crystal  space group  system  theory  remark  result
Ca3AlSb3  Pnma  (100) surface, ending in Sb over Ca  r2SCAN+rVV10  -  directionally averaged tensile surface stress 0.8 N/m
NiMnSe2 (10-10) surface  P-3m1  outermost layer Se, subsurface NiMn, from the bulk band edges  r2SCAN meta-GGA  -  VBM depth below vacuum 5.42 eV
WZ AlAs  -  V_Al  r2SCAN with HSE06 band edges  further charges may be stable  no. of unpaired electrons for defect charge +3 0.00; no. of unpaired electrons for defect charge 0 1; no. of unpaired electrons for defect charge -1 2; no. of unpaired electrons for defect charge -2 1; no. of unpaired electrons for defect charge -3 0.00
AgBiP2S6  P-1  F_S, on the 2i (0.18, 0.82, 0.08) site  HSE06 hybrid DFT  -  transition level (+3/+1) above Ev 0.05 eV; transition level (+3/+1) below Ec 1.86 eV; transition level (+1/−1) above Ev 1.58 eV; transition level (+1/−1) below Ec 0.33 eV
pseudowollastonite (CaSiO3)  C2/c  La_Ca, Wyckoff position 4a at (0, 0, 0), chemical potentials most favourable to the defect  r2SCAN with HSE06 band edges  further charges may be stable  formation energy ΔEf with the Fermi level at the center of the bandgap -0.83 eV
Sc(TeO3)F  Pnna  O_i, in the growth limit that most favours this defect  r2SCAN with HSE06 band edges  further charges may be stable  formation energy ΔEf with the Fermi level at the center of the bandgap 1.31 eV
chalcostibite CuSbS2  Pnma  Te on Sb's site  HSE06 hybrid DFT  further charges may be stable  transition level (+1/−1) above Ev 0.76 eV; transition level (+1/−1) below Ec 0.86 eV
SrCaP2  P-62m  Si on P's site, site 2e at 0 0 0.19  HSE06 hybrid DFT  -  donor level (+1/0) above Ev 0.14 eV; donor ionization energy (+1/0) 0.99 eV; acceptor ionization energy (0/−1) 0.60 eV; acceptor level (0/−1) below Ec 0.54 eV
MgGa2SiN4  I-42m  (110) surface, ending in MgSiN2 over N, from the bulk band edges  r2SCAN meta-GGA  -  VBM depth below vacuum 5.63 eV
Al2Si2O7  C2/m  Ti_Al  r2SCAN with HSE06 band edges  The perfect crystal gains by a distortion that a defect or a carrier set off in another calculation, so it is probably unstable at 0 K, and these numbers are for the undistorted form; Its formation energy is below zero at every Fermi level, so either the crystal takes up this defect in bulk, or a competing phase that would limit it isn't listed  ZPL (e⁻ capture at q = +1) 4.12 eV; E_rel (e⁻ capture at q = +1) 1.93 eV; average vibrational quantum for electron capture by a centre of charge +1 69 meV; classical ΔEb for nonradiative electron capture at charge +1 0.62 eV; luminescence peak if a centre of charge +1 captures an electron radiatively 2.18 eV; FWHM at room temperature of the luminescence from electron capture by a centre of charge +1 0.92 eV
rooseveltite (BiAsO4)  -  V_Bi, in the growth limit that most favours this defect  r2SCAN with HSE06 band edges  -  formation energy ΔEf with the Fermi level at the center of the bandgap 1.83 eV
α-As2Se3  -  F_Se, Wyckoff 4e, x = 0.13, y = 0.62, z = 0.6  DD-RSH-CAM  -  FWHM at room temperature of the luminescence from hole capture by a centre of charge 0 0.41 eV
NdRhSi2 (110) surface  Cmcm  outermost layer Nd, subsurface Si  r2SCAN meta-GGA  -  surface energy σ 1.50 J/m²
Ca2SnO4  Pbam  Sn_i  HSE06 hybrid DFT  further charges may be stable  E_ZPL (hole capture, initial charge +3) 2.63 eV; Franck–Condon shift for hole capture at charge +3 1.71 eV; mean phonon energy ħω for hole capture at q = +3 51 meV; lower-bound estimate of the Huang–Rhys parameter S for hole trapping in charge state +3 33.4; classical nonradiative hole-trapping barrier (defect charge +3 before capture) 0.12 eV; luminescence peak if a centre of charge +3 captures a hole radiatively 0.92 eV
DyAgSe2 (001) surface  P212121  outermost layer Se, subsurface DyAg, Se and Se  r2SCAN meta-GGA  -  surface energy σ 0.53 J/m²
Ge5Te4Se  I4/mmm  (310) surface, ending in Ge5Te4Se over Ge5Te4Se  r2SCAN+rVV10  -  surface relaxation Δz of the outer Te atoms (relative to the slab center, outward positive) -0.03 angstrom; surface relaxation Δz of the outer Se atoms (relative to the slab center, outward positive) -0.36 angstrom